First-principles data

We ran MACE-MPA-0 (machine-learned potential) on orthorhombic Ba2AuO3 [Immm] and found that its volume is 19.0 Å³/atom.

When Be3ZnS2Se2 [R3m] (-4.5% biaxial strain in the (0001) plane) is calculated with r2SCAN meta-GGA, the lowest optical phonon at the zone centre (negative if imaginary) is 60.11 cm⁻¹, the mean electronic relative permittivity is 5.616, the long-wavelength refractive index (mean over directions) is 2.370 and the birefringence (extraordinary less ordinary index) is 0.069.

When cubic Ta7In [Fm-3m] is calculated with DFT-LDA (remark: doubtful: it includes the strain energy of another functional's geometry), the formation energy is 0.23 eV/atom.

When triclinic Si3GeS4Se4 [P1] is calculated with rVV10, the bulk modulus is 18 GPa.